Computed values

- La2Ni2Ga3Al [Cmmm], (100) surface, 6.4 Å film: r2SCAN meta-GGA density of states within about 0.2 eV of the Fermi energy 0.833 states/eV per atom
- CuAl₆ [C2/m, monoclinic], (1 0 0) slab, 11.2 Å film: DFT-LDA density of states within about 0.2 eV of the Fermi energy 0.391 states/eV per atom